| Formula | Symmetry | Method | Result |
|---|---|---|---|
| tetragonal CoNi<sub>2</sub>Pd | P4/mmm | DFT-r2SCAN | unscreened plasma energy of free electrons 6.65 eV; least unscreened plasma energy over polarisations 6.01 eV; plasmonic quality −ε1/ε2 at 633 nm 1.0; sunlight absorbed by an opaque piece 25 %; daylight through a 10 nm film 23 %; width of hyperbolic range 0.00 eV |
| YZn9Al2 | I41/amd | DFT-r2SCAN | unscreened plasma energy of free electrons 3.73 eV; least unscreened plasma energy over polarisations 3.24 eV; lowest plasmon 13.35 eV; plasmonic quality −ε1/ε2 at 633 nm 0.37; sunlight absorbed by an opaque piece 28 %; daylight through a 10 nm film 10 % |
| CaLaSn2 | Amm2 | DFT-r2SCAN | unscreened plasma energy of free electrons 2.48 eV; least unscreened plasma energy over polarisations 1.53 eV; lowest plasmon 12.41 eV; sunlight absorbed by an opaque piece 54 %; daylight through a 10 nm film 31 %; width of hyperbolic range 0.00 eV |
| rhombohedral Al<sub>3</sub>Pd<sub>4</sub>Sc | R-3m | DFT-r2SCAN | unscreened plasma energy of free electrons 5.96 eV; least unscreened plasma energy over polarisations 5.74 eV; lowest plasmon 15.66 eV; plasmonic quality −ε1/ε2 at 633 nm 0.22; sunlight absorbed by an opaque piece 37 %; daylight through a 10 nm film 35 % |
| TmPt2Sn | P63/mmc | DFT-r2SCAN | unscreened plasma energy of free electrons 4.84 eV; least unscreened plasma energy over polarisations 3.17 eV; lowest plasmon 13.76 eV; plasmonic quality −ε1/ε2 at 633 nm 0.33; sunlight absorbed by an opaque piece 43 %; daylight through a 10 nm film 42 % |
| ZrNi2P2 | P-3m1 | DFT-r2SCAN | unscreened plasma energy of free electrons 4.11 eV; least unscreened plasma energy over polarisations 3.91 eV; lowest plasmon 8.35 eV; sunlight absorbed by an opaque piece 46 %; daylight through a 10 nm film 32 %; width of hyperbolic range 0.00 eV |
| rhombohedral Sr<sub>2</sub>Zn<sub>17</sub> | R-3m | DFT-r2SCAN | unscreened plasma energy of free electrons 4.47 eV; lowest plasmon 11.66 eV; plasmonic quality −ε1/ε2 at 633 nm 0.38; sunlight absorbed by an opaque piece 27 %; daylight through a 10 nm film 13 %; width of hyperbolic range 0.00 eV |
| monoclinic NiSn<sub>2</sub>Y<sub>8</sub> | C2/m | DFT-r2SCAN | unscreened plasma energy of free electrons 1.67 eV; least unscreened plasma energy over polarisations 1.44 eV; lowest plasmon 12.90 eV; plasmonic quality −ε1/ε2 at 633 nm 0.01; sunlight absorbed by an opaque piece 47 %; daylight through a 10 nm film 32 % |
| orthorhombic As<sub>4</sub>BaPd<sub>2</sub>Sr | Amm2 | DFT-r2SCAN | unscreened plasma energy of free electrons 4.06 eV; least unscreened plasma energy over polarisations 2.23 eV; lowest plasmon 12.13 eV; plasmonic quality −ε1/ε2 at 633 nm 0.32; sunlight absorbed by an opaque piece 45 %; daylight through a 10 nm film 48 % |
| orthorhombic InLaPdZn<sub>2</sub> | Imm2 | DFT-r2SCAN | unscreened plasma energy of free electrons 5.29 eV; least unscreened plasma energy over polarisations 4.49 eV; lowest plasmon 11.81 eV; plasmonic quality −ε1/ε2 at 633 nm 0.32; sunlight absorbed by an opaque piece 34 %; daylight through a 10 nm film 31 % |
| CaHfSb2 | R-3m | r2SCAN+rVV10 | unscreened plasma energy of free electrons 2.59 eV; least unscreened plasma energy over polarisations 2.12 eV; lowest plasmon 14.90 eV; sunlight absorbed by an opaque piece 57 %; daylight through a 10 nm film 48 %; width of hyperbolic range 0.00 eV |
| orthorhombic Ga<sub>6</sub>Ru<sub>5</sub>Sc | Immm | DFT-r2SCAN | unscreened plasma energy of free electrons 3.61 eV; least unscreened plasma energy over polarisations 2.98 eV; lowest plasmon 19.47 eV; sunlight absorbed by an opaque piece 45 %; daylight through a 10 nm film 26 %; width of hyperbolic range 0.00 eV |
| monoclinic ordered Ta<sub>0.5</sub>Nb<sub>0.5</sub>Ge<sub>2</sub> | C2/m | DFT-r2SCAN | unscreened plasma energy of free electrons 5.54 eV; least unscreened plasma energy over polarisations 4.58 eV; lowest plasmon 19.41 eV; sunlight absorbed by an opaque piece 42 %; daylight through a 10 nm film 17 %; width of hyperbolic range 0.00 eV |
| tetragonal Al<sub>2</sub>IrMn<sub>2</sub>Ni<sub>2</sub>Pt | P-4m2 | DFT-r2SCAN | unscreened plasma energy of free electrons 5.59 eV; least unscreened plasma energy over polarisations 5.51 eV; lowest plasmon 18.00 eV; plasmonic quality −ε1/ε2 at 633 nm 0.03; sunlight absorbed by an opaque piece 42 %; daylight through a 10 nm film 33 % |
| cubic AlCoIrZr | F-43m | DFT-r2SCAN | unscreened plasma energy of free electrons 3.30 eV; lowest plasmon 16.40 eV; sunlight absorbed by an opaque piece 55 %; daylight through a 10 nm film 26 %; mean interband ε2 from 800 to 2500 nm 19 |
| cubic NiSnZn | F-43m | DFT-r2SCAN | unscreened plasma energy of free electrons 8.03 eV; lowest plasmon 14.69 eV; plasmonic quality −ε1/ε2 at 633 nm 0.44; sunlight absorbed by an opaque piece 29 %; daylight through a 10 nm film 37 %; mean interband ε2 from 800 to 2500 nm 13 |
| type-II clathrate Na<sub>3</sub>Si<sub>17</sub> | - | DFT-r2SCAN | unscreened plasma energy of free electrons 2.72 eV; lowest plasmon 16.17 eV; sunlight absorbed by an opaque piece 60 %; daylight through a 10 nm film 61 %; mean interband ε2 from 800 to 2500 nm 12 |
| tetragonal La<sub>2</sub>RhSn<sub>8</sub> | P4/mmm | DFT-r2SCAN | unscreened plasma energy of free electrons 3.67 eV; least unscreened plasma energy over polarisations 2.90 eV; lowest plasmon 13.87 eV; plasmonic quality −ε1/ε2 at 633 nm 0.46; sunlight absorbed by an opaque piece 30 %; daylight through a 10 nm film 17 % |
| orthorhombic In<sub>5</sub>Sc<sub>2</sub>Zn | Amm2 | DFT-r2SCAN | unscreened plasma energy of free electrons 4.51 eV; least unscreened plasma energy over polarisations 4.45 eV; lowest plasmon 12.28 eV; plasmonic quality −ε1/ε2 at 633 nm 0.42; sunlight absorbed by an opaque piece 33 %; daylight through a 10 nm film 18 % |
| tetragonal Co<sub>2</sub>Pd | I4/mmm | DFT-r2SCAN | unscreened plasma energy of free electrons 6.95 eV; least unscreened plasma energy over polarisations 6.55 eV; plasmonic quality −ε1/ε2 at 633 nm 0.83; sunlight absorbed by an opaque piece 27 %; daylight through a 10 nm film 20 %; width of hyperbolic range 0.00 eV |
| orthorhombic Ag<sub>4</sub>Al<sub>5</sub>La<sub>2</sub> | Immm | DFT-r2SCAN | unscreened plasma energy of free electrons 3.25 eV; least unscreened plasma energy over polarisations 2.64 eV; lowest plasmon 12.02 eV; plasmonic quality −ε1/ε2 at 633 nm 0.06; sunlight absorbed by an opaque piece 40 %; daylight through a 10 nm film 21 % |
| tetragonal Ca<sub>2</sub>InPd<sub>5</sub> | I4/mmm | DFT-r2SCAN | unscreened plasma energy of free electrons 3.73 eV; plasmonic quality −ε1/ε2 at 633 nm 0.11; sunlight absorbed by an opaque piece 43 %; daylight through a 10 nm film 24 %; width of hyperbolic range 0.00 eV; mean interband ε2 from 800 to 2500 nm 30 |
| monoclinic GeInY<sub>2</sub> | P2<sub>1</sub>/m | DFT-r2SCAN | unscreened plasma energy of free electrons 3.26 eV; least unscreened plasma energy over polarisations 1.98 eV; lowest plasmon 13.58 eV; sunlight absorbed by an opaque piece 53 %; daylight through a 10 nm film 32 %; width of hyperbolic range 0.00 eV |
| tetragonal Ni<sub>9</sub>Ta<sub>2</sub>Zn | P4/mmm | DFT-r2SCAN | unscreened plasma energy of free electrons 2.24 eV; least unscreened plasma energy over polarisations 1.82 eV; lowest plasmon 16.24 eV; sunlight absorbed by an opaque piece 37 %; daylight through a 10 nm film 12 %; width of hyperbolic range 0.00 eV |
| tetragonal La<sub>2</sub>Rh<sub>4</sub>SbSn<sub>3</sub> | P-4m2 | DFT-r2SCAN | unscreened plasma energy of free electrons 3.62 eV; least unscreened plasma energy over polarisations 2.41 eV; lowest plasmon 14.13 eV; plasmonic quality −ε1/ε2 at 633 nm 0.03; sunlight absorbed by an opaque piece 45 %; daylight through a 10 nm film 33 % |
| monoclinic GaPZr<sub>2</sub> | P2<sub>1</sub>/m | DFT-r2SCAN | unscreened plasma energy of free electrons 3.36 eV; least unscreened plasma energy over polarisations 2.99 eV; lowest plasmon 17.74 eV; sunlight absorbed by an opaque piece 45 %; daylight through a 10 nm film 25 %; width of hyperbolic range 0.00 eV |
| tetragonal Au<sub>5</sub>GaMg<sub>4</sub> | P4/mmm | DFT-r2SCAN | unscreened plasma energy of free electrons 7.57 eV; least unscreened plasma energy over polarisations 7.14 eV; plasmonic quality −ε1/ε2 at 633 nm 1.7; sunlight absorbed by an opaque piece 16 %; daylight through a 10 nm film 20 %; width of hyperbolic range 0.00 eV |
| W2RhB2 | Immm | DFT-r2SCAN | unscreened plasma energy of free electrons 4.43 eV; least unscreened plasma energy over polarisations 3.51 eV; sunlight absorbed by an opaque piece 41 %; daylight through a 10 nm film 17 %; width of hyperbolic range 0.00 eV; mean interband ε2 from 800 to 2500 nm 39 |
| Mg4PdAgAu2 | R-3m | DFT-r2SCAN | unscreened plasma energy of free electrons 7.18 eV; least unscreened plasma energy over polarisations 6.45 eV; plasmonic quality −ε1/ε2 at 633 nm 1.1; sunlight absorbed by an opaque piece 18 %; daylight through a 10 nm film 26 %; width of hyperbolic range 0.00 eV |
| tetragonal AgAs<sub>2</sub>Sc | P4/nmm | DFT-r2SCAN | unscreened plasma energy of free electrons 4.78 eV; least unscreened plasma energy over polarisations 1.84 eV; lowest plasmon 16.67 eV; sunlight absorbed by an opaque piece 43 %; daylight through a 10 nm film 25 %; width of hyperbolic range 0.55 eV |
| tetragonal BIn<sub>2</sub>Pd<sub>2</sub>Pt<sub>4</sub> | I4/mmm | DFT-r2SCAN | unscreened plasma energy of free electrons 3.99 eV; least unscreened plasma energy over polarisations 3.62 eV; lowest plasmon 21.19 eV; plasmonic quality −ε1/ε2 at 633 nm 0.35; sunlight absorbed by an opaque piece 40 %; daylight through a 10 nm film 21 % |
| Sc3MnGa2 | Cmmm | DFT-r2SCAN | unscreened plasma energy of free electrons 4.12 eV; least unscreened plasma energy over polarisations 3.93 eV; lowest plasmon 14.08 eV; sunlight absorbed by an opaque piece 48 %; daylight through a 10 nm film 26 %; width of hyperbolic range 0.00 eV |